Computed values

ScRuSb (scandium ruthenium antimonide) in P6̄2m, No. 189 by DFT-r2SCAN => ρλ product along the least favorable axis 89.2 ×10⁻¹⁶ Ω m²
Yb₆Cl₁₃ (ytterbium chloride) in C2/c, No. 15 by DFT-r2SCAN => Yb 5d partial density of states at the Fermi level per eV per Yb atom 0.009, Yb 4f partial density of states at the Fermi level per eV per Yb atom 3.39, Cl 3p partial density of states at the Fermi level per eV per Cl atom 0.013